Computed values

r2SCAN run on rhombohedral Hg1 Mg1 S2 [R-3m], I on the S site (IS), 1 in every 14 substituted finished: a-axis lattice constant = 3.940 Å, unit-cell edge length c = 22.05 Å, mean distance between the dopant and its 4 nearest neighbours = 2.879 Å, volumetric strain based on volume per atom = 2.573 %